DFT results

| Formula | Symmetry | Theory | Remark | Relative energy vs. Fmmm ordering [meV atom⁻¹] |
|---|---|---|---|---|
| Cu₃AgO₄ | Pmmm | r²SCAN | doubtful | 31.50 |